Computed values

Within DFT (PBEsol), Ta4Co7Ni (space group C2/m) is found to have a volume of 12.2 Å³ per atom.
trigonal AlBP2 (space group P-3m1) was studied in PBE+D4, where its volume equals 15.2 Å³ per atom.